ScFe₃Co₈Ga₄ [R3̄m] was studied in DFT-r2SCAN, where its product of resistivity and electron mean free path along the least favourable axis equals 18.7 ×10⁻¹⁶ Ω m² and its current spin polarization equals 85 %. ScTi₂ZnC [P4/mmm] was studied in DFT-r2SCAN, where its product of resistivity and electron mean free path along the least favourable axis equals 23.0 ×10⁻¹⁶ Ω m². Sc2AgAl3 [P-6m2] was studied in DFT-r2SCAN, where its product of resistivity and electron mean free path along the least favourable axis equals 15.2 ×10⁻¹⁶ Ω m². HfNbS₄ [C2/m] was studied in r2SCAN+rVV10, where its product of resistivity and electron mean free path along the least favourable axis equals 178 ×10⁻¹⁶ Ω m². Within DFT-r2SCAN, VMnPd₂ [P4/mmm] is found to have a product of resistivity and electron mean free path along the least favourable axis of 13.4 ×10⁻¹⁶ Ω m² and a current spin polarization of -22 %. Within DFT-r2SCAN, Pd₄InGe [Pnma] is found to have a product of resistivity and electron mean free path along the least favourable axis of 17.0 ×10⁻¹⁶ Ω m². ScMn₅Ga₇ [Imm2] was studied in DFT-r2SCAN, where its product of resistivity and electron mean free path along the least favourable axis equals 44.0 ×10⁻¹⁶ Ω m². Within DFT-r2SCAN, Pd5AgAs2 [Immm] is found to have a product of resistivity and electron mean free path along the least favourable axis of 18.6 ×10⁻¹⁶ Ω m². CaCrGe₃ [P6₃/mmc] was studied in DFT-r2SCAN, where its product of resistivity and electron mean free path along the least favourable axis equals 418 ×10⁻¹⁶ Ω m². CsSrMn2Br8 [P-3] was studied in r2SCAN+U+rVV10, where its product of resistivity and electron mean free path along the least favourable axis equals 211 ×10⁻¹⁶ Ω m² and its current spin polarization equals 100 %. Pt₅CuZn₄ [P4/mmm] was studied in DFT-r2SCAN, where its product of resistivity and electron mean free path along the least favourable axis equals 10.6 ×10⁻¹⁶ Ω m². Within DFT-r2SCAN, Hf₄GaSi [P4/mcc] is found to have a product of resistivity and electron mean free path along the least favourable axis of 23.9 ×10⁻¹⁶ Ω m².